Computed values

We ran PBE+D3(BJ) on trigonal TiSnS4 (P-3m1) and found that its lattice parameter a is 3.531 angstrom, its unit-cell parameter c is 11.35 angstrom, its density is 3.994 g/cm3, its mean nearest-neighbour (NN) spacing is 2.497 angstrom, its shortest Ti nearest-neighbour distance is 2.449 angstrom and its longest Ti bond length in the first coordination shell is 2.449 angstrom.
We ran PBEsol on InTe (I4/mcm) (+1% biaxial strain in the (001) plane) and found that its E_strained − E_unstrained is 0.910 meV atom⁻¹ and its average in-plane stress (σxx + σyy)/2 (tensile > 0) is 0.468 GPa.
We ran r²SCAN on tetragonal CoRuAl2 (P4/mmm) and found that its mean density of states in a window of roughly ±0.2 eV centred on EF is 0.461 states/eV per atom.
When rhombohedral MgCdZn2O4 (R3m) (+1.5% biaxial strain in the (0001) plane) is calculated with PBE+D3, the harmonic average of the effective mass of holes over crystal directions is 0.646 m_0.
When delta′-Ti2N (I41/amd) (+1.5% biaxial strain in the (001) plane) is calculated with PET-OMat-S (machine-learned potential), the E_strained − E_unstrained is 7.847 meV atom⁻¹ and the average in-plane stress (σxx + σyy)/2 (tensile > 0) is 6.246 GPa.
We ran PBE on Zr5C2N3 (C2/m) (+3.6% shear strain between [010] and [100]) and found that its mean density of states in a window of roughly ±0.2 eV centred on EF is 0.252 states/eV per atom, its E_strained − E_unstrained is 9.478 meV atom⁻¹ and its shear stress τ is 6.745 GPa.
When tetragonal BaMnSb2 (I4/mmm) (+1.2% biaxial strain in the (100) plane) is calculated with PBEsol, the net magnetization is 0.00 Bohr magnetons per atom.
When cubic Laves phase LaAl2 is calculated with PET-OMat-S (machine-learned potential) (remark: without LO-TO splitting), the top zone-centre optical mode is 316 cm^-1.
When orthorhombic Hf2ZrAl (Pmm2) (+1.6% biaxial strain in the (010) plane) is calculated with PBEsol, the volume per atom is 20.7 Å³ per atom.
We ran PBEsol on anti-CdI2-type Ti2O and found that its c-axis resistivity scaling figure of merit (ρ0λ) is 10.56 10⁻¹⁶ Ω m².
When trigonal TaWMo2N4 (P3m1) is calculated with PET-MAD-S 1.6 (machine-learned potential), the lowest zone-center optical phonon frequency (negative if imaginary) is 46.90 cm^-1.
We ran MS2 on rhombohedral TaW3 (R-3m) and found that its mean density of states in a window of roughly ±0.4 eV centred on EF is 1.021 states/eV per atom.
We ran SevenNet-l3i5 (machine-learned potential) on cubic Sr2MgIrO6 (Fm-3m) (remark: not the ground state) and found that its volume per atom is 12.7 Å³ per atom.
When rhombohedral Al2PSb (R3m) (at 1 GPa) is calculated with PBE, the theoretical direct band gap is 0.420 eV.
When orthorhombic HfZr2SiO8 (Amm2) is calculated with PBEsol, the electron band mass is 0.78 m_0.
We ran PBE on CuPt-ordered In2PAs (R3m) and found that its volume per atom is 27.8 Å³ per atom.